DFT results

At the r2SCAN meta-GGA level, Gd4O4Se3 (Amm2) shows a bulk modulus of 92 GPa. At the r2SCAN meta-GGA level, YPtSi (Pnma) shows a formation energy of -1.28 eV per atom. At the r2SCAN meta-GGA level, magnesia (F-43m) shows a formation energy of -2.82 eV per atom. As measured, MgO (periclase, Fm-3m) has a formation enthalpy of -601.7 kJ/mol (298 K, coarse crystals). At the r2SCAN meta-GGA level, an Ag3AuS2(21-31) slab (R-3m) shows a surface energy of 0.27 J/m². According to r2SCAN meta-GGA, Mg2ScCr3S8 (R-3m) has a magnetic moment of 0.00 μB per atom. According to HSE06 hybrid DFT, ZrTeS (P-3m1) has a calculated band gap of 0.00 eV. At the r2SCAN meta-GGA level, NaGe2N3 (Cmc2_1) shows an electron effective mass of 0.29 electron masses. According to r2SCAN+rVV10, Y2SnTe (P4/mmm) has a shear modulus of 33 GPa and a Young's modulus of 84 GPa. According to r2SCAN+rVV10, a L10 CoPt(100) slab (P4/mmm) has a work function of 4.76 eV. At the r2SCAN meta-GGA level, orthorhombic dicobalt silicide shows an energy of the cheapest swap of two unlike atoms of 1.34 eV. According to r2SCAN meta-GGA, chalcopyrite BeSnAs2 has an electronic permittivity by r2SCAN of 11.21. According to r2SCAN meta-GGA, a MgCdZn2Te4(103) slab (I-4) has a surface energy of 0.46 J/m². At the r2SCAN+U level, a monoclinic Gd2MoO6(42-1) slab shows a surface energy of 0.83 J/m². According to r2SCAN meta-GGA, La16Al13 (P-62m) (remark: the magnetic order is undecided) has a magnetic moment of 0.01 μB per atom. At the r2SCAN meta-GGA level, a Nb3Ru4Zn(102) slab (P4/mmm) shows a surface energy of 2.60 J/m². At the r2SCAN meta-GGA level, Mn4FeGe (P-6m2) shows a largest atomic moment of 3.67 μB, a magnetisation of 1.31 T, a size of the spin polarisation at Fermi level of 45 % and a lead of parallel spins over the best other order of -118 meV per magnetic atom. At the DFT (PBEsol) level, Zr6O (P-31m) shows a magnetic moment of 0.00 μB per atom. According to HSE06 hybrid DFT, Ca2Ga2Se2S3 (P-3m1) has a calculated least direct gap of 1.87 eV and a calculated band gap with spin-orbit coupling of 1.83 eV. At the r2SCAN meta-GGA level, the (101) surface of Cs3Ca2Br7 (I4/mmm) shows a surface energy of 0.19 J/m². According to HSE06 hybrid DFT, MoRe2Se4 (P1) has a calculated least direct gap of 1.85 eV. According to RPA, on RPBE's structures, a Zr2Ni3(111) slab (Fdd2) (sites: 1) has an adsorption energy of H in the RPA of -0.99 eV. According to r2SCAN meta-GGA, a neutral vacancy on the oxygen sublattice in YNb2O6 (C2/m) (O-rich) has a formation energy of 3.88 eV. According to r2SCAN+rVV10, eta6-Cu5Sn4 has a magnetic moment of 0.00 μB per atom. At the r2SCAN meta-GGA level, BaBiHf7O16 (P1) shows a bulk modulus of 181 GPa. At the r2SCAN meta-GGA level, a Mg4Al3Cr4AsS16(10-1) slab (P2/m) shows a surface energy of 0.91 J/m². According to the study of doping limits (r2SCAN, against HSE06's band edges), zinc-blende InP (F-43m) has a n-type doping limit below the conduction-band bottom of -0.95 eV, a p-type doping limit above the valence-band top of -0.42 eV and a higher doping limit of -0.42 eV. According to r2SCAN meta-GGA, vanadium antimonate (Pnna) has a magnetic moment of 0.00 μB per atom. According to r2SCAN meta-GGA, a FeNi7(111) slab (Fm-3m) has a surface energy of 2.17 J/m². According to RPA on RPBE's orbitals, for r2SCAN's lowest face, YTiNi (P4/nmm) has a surface energy by the RPA of 1.25 J/m². At the HSE06 hybrid DFT level, MgHgCd2S4 (I-42m) shows a calculated least direct gap of 2.17 eV, a calculated band gap with spin-orbit coupling of 2.16 eV, a density of 4.83 g/cm³ and an energy above competing phases of 8 meV/atom. According to r2SCAN meta-GGA, a neutral vacancy on the oxygen sublattice in La4Ti3O12 (R-3) (O-rich) has a formation energy of 6.06 eV. At the r2SCAN meta-GGA level, YNiAl4 (Cmcm) shows a density of 4.15 g/cm³, an energy above competing phases of -3 meV/atom, a cohesive energy of 4.44 eV/atom and a states at Fermi level of 0.32 per eV per atom.